{"compound": "rutile TiO2", "space_group": "P42/mnm", "system": "Cu substituting for Ti, charge -2, spin 1/2, about C2h symmetry, nucleus: Ti with 6 O at 1.85 to 2.12 Å, 3.44 Å from the atom with the most spin, mean of 2 alike", "method": "HSE06", "remark": "hardly checked against measurements for such a metal", "principal ⁴⁷Ti hyperfine value (smallest in size) [MHz]": -0.26, "principal ⁴⁷Ti hyperfine value (middle in size) [MHz]": -0.77, "principal ⁴⁷Ti hyperfine value (largest in size) [MHz]": -1.36, "core-polarization part of the isotropic ⁴⁷Ti hyperfine coupling [MHz]": 0.46}